Calculated properties

crystal & symmetry & system & theory & remark & result \\
\hline
orthorhombic Hf0.5Zr0.5O2 thin film between (111)-oriented TiN electrodes, with 5.6 additional oxygen atoms per square nanometer & - & Ti atom (bonded to 3 N at 1.99 to 2.09 Å, 2 O at 2.15 Å and 1 F at 2.42 Å; bonded to the added F; in the electrode's outer plane that the polarization points away from) at F on O's site (1.3 Å outside the electrode's outer plane that the polarization points away from) in a stack & PBEsol ΔSCF on r2SCAN geometries & atoms' shifts narrowly missed their lab check; one small model of the interface; the oxide has a head-to-head domain wall & XPS binding energy of Ti 2p3/2 with respect to the Fermi level, calibrated to a single experimental line 455.34 eV; Ti 2p XPS peak shift on the binding-energy scale, measured from the mean position inside the defect-free electrode -0.26 eV; initial-state contribution to the Ti 2p core-level shift relative to the mean line position inside the electrode without the defect -0.06 eV; screening contribution to the Ti 2p binding-energy shift, referenced to the average inside the electrode of the defect-free stack -0.20 eV \\
H2S on the bare tantalum (110) surface & - & coverage 0.81 per nm², intact & r2SCAN+rVV10 & at best metastable, as a reacted form is lower in r2SCAN+rVV10 & net Bader charge of the adsorbate -0.34 e; ΔWF on adsorption -0.58 eV \\
aluminum nitride (AlN) & P6_3mc & ordered Fe-for-Al substitution (1 per 8 Al sites), wurtzite structure, neutral Al7FeN8 cell of symmetry P3m1, in shear on (10-10) along [-12-10], other stresses relaxed & r2SCAN meta-GGA & - & stored elastic energy under 1.4% shear deformation 0.8 meV per atom; stored elastic energy under 3.5% shear deformation 4.9 meV per atom; stored elastic energy under 7% shear deformation 19.5 meV per atom; stored elastic energy under 10.5% shear deformation 42.9 meV per atom; stored elastic energy under 14% shear deformation 73.9 meV per atom; stored elastic energy under 17.5% shear deformation 110.8 meV per atom \\
cyclo[CCH(O)CH2CH2CCHCH2CH2]* → cyclo[CCH(O)CH2CH2CCHCH2CH]* + H* on Ir(111) & - & - & optB88-vdW//rev-vdW-DF2 & not checked against measurements & reaction energy with each species adsorbed separately -0.58 eV \\
amorphous indium gallium oxide with an atomic In:Ga ratio of 1:1 & - & O atom (neighbours Ga at 1.89 Å (which has 4 O), In at 2.14 Å (6 O), Ga at 2.18 Å (5 O), In at 2.37 Å (6 O); 2.63 Å from the defect) at interstitial H (charge -1; as H on metal; nearest metals Ga at 1.8 Å, In at 2.0 Å, In at 2.7 Å, In at 3.1 Å and In at 3.4 Å) & r2SCAN meta-GGA & not checked against measurements; a learned potential made the glass; usually not the lowest form at this charge; includes a lasting rearrangement of the glass; without the cell's charged background, about 0.2 eV higher per unit of positive charge; with the core hole its sign may differ & initial-state O 1s core-level binding energy shift relative to the O average in the defect-free film -0.13 eV; defect-induced initial-state shift in the O 1s binding energy of the same atom 0.40 eV \\
hexagonal CaPd5 & P6/mmm & - & r2SCAN + SOC + Boltzmann transport & the same calculation in r2SCAN missed its lab check & a-axis phonon-limited resistivity at 373 K 30.4 uOhm cm; c-axis phonon-limited resistivity at 373 K 21.7 uOhm cm; phonon-limited electrical resistivity at 373 K, averaged over directions 26.8 uOhm cm \\
cubic titanium nitride (TiN) & Fm-3m & triangular-microfaceted close-packed step (B step) between N-terminated (111) terraces, unreconstructed, one layer high, from the vicinal (331) surface with terraces 6.0 Å wide, lowest-energy edge termination in PBEsol at midway chemical potentials, whose least coordinated atom is N with 3 neighbours, with 0.67 fewer N atoms per period than the crystal and its terraces would have & LDA on rescaled PBEsol geometries & the same calculation in r2SCAN+rVV10 missed its lab check; the unreconstructed terrace may be unstable against steps & formation energy per step period at the center of the chemical potential range bounded by the pure elements -478 meV; ledge energy per unit length at the centre of the chemical potential window set by the pure elements -161.6 meV/Å; step formation energy per period in the Ti-rich limit (μ_Ti of pure Ti) -1930 meV; step formation energy per period in the N-rich limit (μ_N of pure N) 974 meV \\
LaScO3 with the perovskite structure & - & (111) film at -2% biaxial strain, space group P21/c, pseudocubic axes a ≤ b ≤ c, single domain at 0 K and fixed strain & r2SCAN+rVV10 with PBEsol's Born charges and ε∞ & not checked against measurements & average static dielectric constant 27.2; through-thickness static relative permittivity 28.3; static dielectric constant along a 26.6; total (electronic + ionic) dielectric constant along b 27.6; c-axis static dielectric constant 27.6 \\
single O atom inserted into amorphous Ta50Si20N30 & - & mean over cells, most stable site half filled in equilibrium with ideal triplet O2 gas & PBEsol on rescaled r2SCAN geometries & not checked against measurements; the glass itself settled at a site, which makes this unsure; a learned potential made the glass & log₁₀(p/bar) of the gas at 25 °C -102.2; log₁₀(p/bar) of the gas at 100 °C -79.8; log₁₀(p/bar) of the gas at 400 °C -40.1 \\
amorphous indium zinc oxide with an atomic In:Zn ratio of 5:1 & - & O atom (bonded to 4 In; 3.15 Å from the defect) at an O vacancy (charge 0; the missing O was bonded to 4 In; nearest metals In at 2.1 Å, In at 2.2 Å, In at 2.6 Å, In at 2.7 Å and Zn at 3.3 Å) & r2SCAN meta-GGA & not checked against measurements; a learned potential made the glass; the structure isn't a minimum in HSE06; with the core hole its sign may differ & initial-state O 1s core-level binding energy shift relative to the O average in the defect-free film 0.58 eV; defect-induced initial-state shift in the O 1s binding energy of the same atom 0.05 eV \\
amorphous In-Ga-Zn oxide (In:Ga:Zn = 3:1:1) & - & In atom (neighbours O at 2.03, 2.03, 2.07 and 2.29 Å; nearest metal Ga at 3.23 Å; 2.6 Å from the defect) at an O vacancy (charge +1; the missing O was bonded to 2 In and 1 Ga; nearest metals Ga at 1.9 Å, In at 2.2 Å, In at 2.6 Å, In at 3.5 Å and In at 3.7 Å) & r2SCAN meta-GGA & a learned potential made the glass; it may ionize in a larger cell; this form is never the stable one in HSE06 & local s spin magnetization inside the PAW sphere 0.007 electrons; on-site p spin magnetisation within the PAW radius 0.001 electrons; on-site d spin population (PAW sphere) 0.000 electrons \\
bare Ru(0001) surface & - & reaction [C6H13S]* + RuO4 → [C6H13S]ORuO3* at a full inhibitor layer of hexanethiol (bound by HexSH → C6H13S* + ½ H2; 5.7 per nm²), 1.57 nm² cell, gas at 10 Pa & transition-state theory on r2SCAN+rVV10 & not checked against measurements; each molecule is taken to wait as the bound ion; from a constrained structure, not a true saddle; the top may be a constrained point on the way into the layer; with estimated vibrations & log10 of the back-reaction rate constant in s⁻¹ at 250 °C -2.3; lg of the reactive collision probability at the surface at 250 °C -0.4 \\
zincblende Ge0.5Si0.5 & - & Ge-site P, ordered model, charge +1, no free-carrier scattering, 1e20 defects/cm³ & PBEsol (partly with r2SCAN force constants) + T-matrix and Boltzmann transport & the same calculation in r2SCAN missed its lab check on dopants that give free carriers; the real, disordered material conducts heat much less well & phonon heat conductivity at a temperature of 200 K 118 W m⁻¹ K⁻¹; phonon heat conductivity at a temperature of 400 K 60.0 W m⁻¹ K⁻¹; phonon heat conductivity at a temperature of 600 K 40.0 W m⁻¹ K⁻¹ \\
HfO2 (polar orthorhombic, No. 29) doped with Lu and Nb on 6.25% and 6.25% of the cation sites respectively & - & stress-free, one quasi-random Hf28Lu2Nb2O64 cell & DFT-LDA & not checked against measurements & B_H 233 GPa; arithmetic mean of the Voigt and Reuss shear moduli 117 GPa \\
the reaction Ti(N(CH3)2)4(g) + 3 Al(CH3)3(g) + 5/2 H2(g) → Al3Ti(s) + 4 CH3NCH2(g) + 9 CH4(g) & - & - & ωB97M(2) with measured sublimation enthalpies and rev-vdW-DF2's formation energy of the solid & the same calculation in ωB97M-V missed its lab check & reaction enthalpy ΔH at T = 298 K -1.00 eV \\
oxygen interstitial in low-density a-InGaZnO4 with a density of 5.24 g cm⁻³ & - & at a site where it rests at charge 0 as a peroxide ion, with O bonded to Ga at 1.94 Å, Ga at 1.97 Å, and O bonded to Zn at 1.97 Å, In at 2.34 Å & r2SCAN meta-GGA & a learned potential made the glass; not checked against measurements, and a related check on crystals missed; a single hole may be bound too weakly; one site in one model; includes a lasting rearrangement of the glass & trap depth E_c − E_t (−1/0) 0.83 eV; trap depth E_c − E_t (−2/−1) 0.66 eV; trap level E_t − E_v (−1/0) 0.72 eV; trap level E_t − E_v (−2/−1) 0.89 eV \\
3-layer stack of H-MoTe2 in AbA CaC AcA stacking & - & sites lettered from the bottom, anions in capitals & rev-vdW-DF2 with spin-orbit coupling & not checked against measurements & E_v(K) vs. top-surface vacuum level -4.897 eV; contribution of layer 1 from the bottom to the valence band maximum 98 %; contribution of layer 2 from the bottom to the valence band maximum 2 %; contribution of layer 3 from the bottom to the valence band maximum 0.00 %; E_C − E_vac,top at 0.60 of the Γ→K path -4.103 eV; CBM weight on layer 1 from the bottom 16 % \\
HfO2 in the tetragonal P42/nmc phase with 6.25% lanthanum and 6.25% niobium substitution on the cation sublattice & - & stress-free, one quasi-random Hf28La2Nb2O64 cell & r2SCAN+rVV10 & the tetragonal cell is distorted, and is tetragonal only on average & average Bader charge per La atom 2.15 e; average Bader charge per Hf atom 2.74 e; average Bader charge per Nb atom 2.83 e; average Bader charge per O atom -1.35 e \\
180° domain wall on the (10-10) plane in wurtzite Al0.750In0.250N & - & the zigzag inversion boundary IDB*, one random arrangement of 216 sites & r2SCAN on r2SCAN+rVV10 geometries & not checked against measurements & domain wall energy 229 mJ/m²; mean barrier for sideways motion of the flat domain wall by one step 554 mJ/m² \\
4H-silicon carbide & - & C-site Mo, 4H polytype, hexagonal (h) C site, neutral, Mo relaxed off the site, like an interstitial beside a vacancy, 1e20 defects/cm³, averaged over directions & PBEsol (partly with r2SCAN force constants) + T-matrix and Boltzmann transport & the same calculation in r2SCAN missed its lab check; from a small supercell, whose images affect the defect strongly & lattice thermal conductivity at 300 K with a boundary scattering length of 20 nm 20.1 W m⁻¹ K⁻¹; lattice thermal conductivity at 300 K with a boundary scattering length of 100 nm 35.8 W m⁻¹ K⁻¹; lattice thermal conductivity at 300 K with a boundary scattering length of 1000 nm 57.3 W m⁻¹ K⁻¹ \\
gas-phase dissociative ionization e⁻ + GaH(OtBu) → Ga(OtBu) + H⁺ + 2 e⁻ & - & - & PBE0-D3(BJ)//ωB97X-D3(BJ) & not checked against measurements & thermodynamic threshold energy at 0 K 14.69 eV \\
single gas-phase pair of neutral Ar and Sb atoms & - & lowest electronic state found, relative to the separate atoms & scalar-relativistic MP2 & not checked against measurements & potential energy of interaction with the atoms 1.5 Å apart 25.63 eV; potential energy of interaction with the atoms 1.6 Å apart 17.82 eV; potential energy of interaction with the atoms 1.8 Å apart 8.952 eV; potential energy of interaction with the atoms 2 Å apart 4.902 eV; potential energy of interaction with the atoms 2.2 Å apart 3.061 eV; potential energy of interaction with the atoms 2.4 Å apart 2.100 eV \\
the reaction RhCl(CO)2* → Rh(CO)2* + Cl* on Rh(111) precovered with 6.0 NH per nm² & - & 1.01 nm² cell & harmonic transition-state theory on RPBE//rev-vdW-DF2 & the barrier may be too high, as the path starts above the reactants' lowest state; the saddle has no imaginary mode on a rigid slab; may be too fast, as any rise to the separated fragments isn't counted & log10(s_r) at 300 °C, with s_r the reactive sticking coefficient without blocking by the layer 0.0 \\
near-interface oxygen vacancy in a-SiO2/a-InGaZnO4, structural model 2 & - & 6.4 Å into the amorphous InGaZnO4 from interface 2, total charge 0, reaction: the O vacancy + H2 → 2 H on its cations & r2SCAN+rVV10 + transition-state theory with a kT/h prefactor & one path at one site in one model; not checked against measurements & common logarithm of the zero-point-corrected back-reaction rate in s⁻¹ at 125 °C -0.8; common logarithm of the zero-point-corrected back-reaction rate in s⁻¹ at 400 °C 5.0 \\